{"formula": "polar orthorhombic (Pca21) Hf0.5Zr0.5O2", "case": "(011) film at -1% biaxial strain, one quasi-random Hf16Zr16O64 cell", "xc": "r2SCAN+rVV10", "average QTAIM atomic charge of Hf [e]": 2.73, "average QTAIM atomic charge of Zr [e]": 2.69, "average QTAIM atomic charge of O [e]": -1.36}
{"formula": "HfO2, o-phase, Pbca, antipolar", "case": "lattice-matched to the polar phase's (111) plane under 0% biaxial strain, in its own preferred orientation by energy", "xc": "r2SCAN+rVV10", "average QTAIM atomic charge of Hf [e]": 2.73, "average QTAIM atomic charge of O [e]": -1.37}
{"formula": "o-Hf0.75Zr0.25O2 (Pca2₁, polar) with 4.69% of O sites vacant and uncompensated", "case": "cell and ions relaxed to zero stress, single Hf24Zr8O61 SQS cell", "xc": "r2SCAN+rVV10", "average QTAIM atomic charge of Hf [e]": 2.68, "average QTAIM atomic charge of Zr [e]": 2.37, "average QTAIM atomic charge of O [e]": -1.37}
{"formula": "O-deficient antipolar orthorhombic (Pbca) HfO2 with 1.56% of the O sites vacant, uncompensated", "case": "coherent with the polar phase's (111) plane at 0% biaxial strain, in its own energetically preferred orientation, Hf32O63 simulation cell", "xc": "r2SCAN+rVV10", "average QTAIM atomic charge of Hf [e]": 2.69, "average QTAIM atomic charge of O [e]": -1.37}
{"formula": "o-HfO2 (Pca2₁, polar) with 1.56% of O sites vacant and uncompensated", "case": "relaxed lattice, Hf32O63 simulation cell", "xc": "r2SCAN+rVV10", "average QTAIM atomic charge of Hf [e]": 2.69, "average QTAIM atomic charge of O [e]": -1.37}
{"formula": "o-Hf0.5Zr0.5O2 (Pca2₁, polar) with 1.56% of O sites vacant and uncompensated", "case": "film orientation (001), +2% biaxial strain, Hf16Zr16O63 simulation cell, one quasi-random structure", "xc": "r2SCAN+rVV10", "average QTAIM atomic charge of Hf [e]": 2.73, "average QTAIM atomic charge of Zr [e]": 2.62, "average QTAIM atomic charge of O [e]": -1.36}